First-principles data

crystal & symmetry & theory & result \\
\hline
PdAu & C2/m & r2SCAN & gold electric field gradient (V_zz) -0.92 ×10²¹ V/m²; EFG asymmetry parameter η at the Au site 0.82 \\
U3Pt3Sn4 & I-43d & r2SCAN & platinum electric field gradient (V_zz) -4.73 ×10²¹ V/m²; EFG asymmetry parameter η at the Pt site 0.91 \\
LaPtSb & P63mc & r2SCAN+rVV10 & platinum electric field gradient (V_zz) 34.3 ×10²¹ V/m²; EFG asymmetry parameter η at the Pt site 0.00 \\
CeAuAl & Pnma & r2SCAN & gold electric field gradient (V_zz) 12.8 ×10²¹ V/m²; EFG asymmetry parameter η at the Au site 0.54; absolute value of the nuclear quadrupole coupling constant of gold 169 MHz; maximum gold nuclear quadrupole resonance (NQR) frequency 88.7 MHz \\